Computed values

We ran r2SCAN on Ta2Ni9Cu (C2/m, No. 12) and found that its width of the hyperbolic energy window is 0.00 eV, its chroma in the L*a*b* color space is 4, its CIE 1976 lightness (L*) is 79, its CIELAB red–green component is 2, its b* component in CIE L*a*b* color space is 3 and its minimum plasma frequency over polarization directions is 3.22 eV.

When Na2HgPb (Cmcm, No. 63) is calculated with r2SCAN, the width of the hyperbolic energy window is 0.00 eV, the chroma in the L*a*b* color space is 4, the CIE 1976 lightness (L*) is 84, the CIELAB red–green component is 1, the b* component in CIE L*a*b* color space is 4 and the minimum plasma frequency over polarization directions is 1.16 eV.

We ran r2SCAN on Ir5Sn7 (I4mm, No. 107) and found that its width of the hyperbolic energy window is 0.00 eV, its chroma in the L*a*b* color space is 2, its CIE 1976 lightness (L*) is 74, its CIELAB red–green component is -1, its b* component in CIE L*a*b* color space is 2 and its minimum plasma frequency over polarization directions is 2.20 eV.

When Sc2SnO2 (I4/mmm, No. 139) is calculated with r2SCAN+rVV10, the width of the hyperbolic energy window is 1.44 eV, the chroma in the L*a*b* color space is 4, the CIE 1976 lightness (L*) is 67, the CIELAB red–green component is 0.00, the b* component in CIE L*a*b* color space is 4 and the minimum plasma frequency over polarization directions is 0.50 eV.

When Sc3Mg8 (R-3m) is calculated with r2SCAN+rVV10, the width of the hyperbolic energy window is 0.00 eV, the chroma in the L*a*b* color space is 2, the CIE 1976 lightness (L*) is 83, the CIELAB red–green component is 0.00, the b* component in CIE L*a*b* color space is 2 and the minimum plasma frequency over polarization directions is 2.96 eV.

We ran r2SCAN on Pd5B (P21/c, No. 14) and found that its width of the hyperbolic energy window is 0.00 eV, its chroma in the L*a*b* color space is 5, its CIE 1976 lightness (L*) is 81, its CIELAB red–green component is 0.00, its b* component in CIE L*a*b* color space is 5 and its minimum plasma frequency over polarization directions is 4.67 eV.

When Ca5Si7 (Cmcm) is calculated with r2SCAN, the width of the hyperbolic energy window is 0.00 eV, the chroma in the L*a*b* color space is 14, the CIE 1976 lightness (L*) is 59, the CIELAB red–green component is 8, the b* component in CIE L*a*b* color space is -11 and the minimum plasma frequency over polarization directions is 1.76 eV.

We ran r2SCAN on Co5Al4Si (P4/mmm) and found that its width of the hyperbolic energy window is 0.00 eV, its chroma in the L*a*b* color space is 4, its CIE 1976 lightness (L*) is 72, its CIELAB red–green component is 0.00, its b* component in CIE L*a*b* color space is 4 and its minimum plasma frequency over polarization directions is 3.90 eV.

When La2CoSn4 (Amm2) is calculated with r2SCAN, the width of the hyperbolic energy window is 0.00 eV, the chroma in the L*a*b* color space is 4, the CIE 1976 lightness (L*) is 76, the CIELAB red–green component is 1, the b* component in CIE L*a*b* color space is 4 and the minimum plasma frequency over polarization directions is 1.33 eV.

We ran r2SCAN on K4Nb15O24 (C2/m, No. 12) and found that its width of the hyperbolic energy window is 0.00 eV, its chroma in the L*a*b* color space is 7, its CIE 1976 lightness (L*) is 66, its CIELAB red–green component is 0.00, its b* component in CIE L*a*b* color space is 7 and its minimum plasma frequency over polarization directions is 1.63 eV.

We ran r2SCAN on μ-Nb6Fe7 and found that its width of the hyperbolic energy window is 0.00 eV, its chroma in the L*a*b* color space is 5, its CIE 1976 lightness (L*) is 83, its CIELAB red–green component is -1, its b* component in CIE L*a*b* color space is 5 and its minimum plasma frequency over polarization directions is 1.50 eV.

When orthorhombic dicobalt silicide is calculated with r2SCAN+rVV10, the width of the hyperbolic energy window is 0.00 eV, the chroma in the L*a*b* color space is 5, the CIE 1976 lightness (L*) is 79, the CIELAB red–green component is 0.00, the b* component in CIE L*a*b* color space is 5 and the minimum plasma frequency over polarization directions is 2.71 eV.